Simulation summary

1. Cs2Tl3IBr4 in Cm: PBEsol me* 0.77 m_e
2. Cs₄Ga₂H₈ClF in I4/mmm: vdW-DF3-opt1 me* 0.48 m_e
3. NbSe2IBr in P-1, sheet, 4 layers: LDA (remark: doubtful: the result may have an error that comes from the set-up or the analysis) me* 0.84 m_e
4. antimony phosphide in R3m, sheet, 1 layer: rVV10 me* 0.26 m_e
5. Tl₂HfBr₂I₄ in C2/m: WC me* 1.12 m_e
6. Al₂SiSe in I4̄2d: r2SCAN me* 0.36 m_e
7. CaAgTeCl in C2/m: rev-vdW-DF2 me* 0.25 m_e
8. tungsten ditelluride in P6̄m2, sheet, 2 layers: r2SCAN me* 0.30 m_e
9. HgS in Pnma: r2SCAN+D3(BJ) me* 0.35 m_e; vs expt.: HgS (β, F-43m): electron mass = 0.028 m_e
10. LiAgScAlSe₄ in I4̄: vdW-DF-cx me* 0.89 m_e
11. molybdenum dichloride dioxide in Cc, sheet, 2 layers: HISS me* 0.83 m_e
12. HfPt₂S₃Se₃ in Cm: SCAN+rVV10 me* 0.47 m_e
13. Fr₃KBr₂Cl₂ in Cmmm: LDA me* 0.35 m_e
14. indium sulfide in Pbam, sheet, 1 layer: LDA (remark: doubtful) me* 0.32 m_e
15. zinc blende beryllium polonide in F4̄3m: TASK me* 0.34 m_e
16. Na₂Li₂Ta₃NbTe₈ in Cm: PBEsol (remark: doubtful) me* 0.43 m_e